Simulation summary

According to PBE, MnFeCo2Ni4 (C2/m) (-2.4% uniaxial strain along [001]) has a DOS near E_F (about ±0.2 eV) of 1.008 states/eV per atom, a near-E_F spin polarization of -10.30 % and a highest spin magnetic moment among all atomic sites of 2.790 μ_B.
At the PET-OMat-S (machine-learned potential) level, cristobalite-type germania (P41212) (+2.4% biaxial strain in the (001) plane) shows a strain energy E_s of 2.644 meV atom⁻¹ and a direction-averaged in-plane stress σ_ip (positive for tension) of 1.075 GPa.
At the r²SCAN level, hexagonal potassium antimonide (at 3 GPa) shows a relative change in volume ΔV/V_0 of -14.91 %.
At the PBE+U level, Mg15Eu4Cu4Al (Cmmm) shows a formation energy from the elements of -0.1 eV per atom.
At the PBE+D3(BJ)-ATM level, In2GaAlO6 (P-6m2) shows a C13 of 127.7 GPa, a C33 of 285.9 GPa, a C44 of 99.59 GPa, a Hill-averaged Poisson ratio of 0.306, a longitudinal wave velocity of the polycrystalline aggregate of 6.881 km s⁻¹ and a transverse acoustic velocity v_T in polycrystalline form of 3.635 km s⁻¹.
At the PBEsol level, Pb3ZrTi2O9 (Pmm2) (+0.5% biaxial strain in the (001) plane) (remark: doubtful) shows an effective mass of electrons of 1.07 mₑ.
According to PBEsol, SnSi3 (Fmm2) (+3% uniaxial strain along [001]) has a longest Sn bond length in the first coordination shell of 2.635 Å and an avg. transverse strain ε_T of -0.931 %.
At the PET-OMat-S (machine-learned potential) level, thallium(I) chloride (TlCl) (Fm-3m) shows an isotropic shear modulus μ (Hill approximation) of 7.04 GPa, a Hill-averaged Young's modulus of 18.82 GPa, a C11 of 38.30 GPa, a C12 of 9.68 GPa, a C44 of 4.19 GPa and a Hill-averaged Poisson ratio of 0.337. Measurements on TlCl (CsCl type, Pm-3m) find a Poisson's ratio of 0.324 (298 K, Hill average from single-crystal constants, ultrasonic pulse). Measurements on TlCl (Pm-3m) find a shear modulus of 9.3 GPa and a Young's modulus of 24 GPa.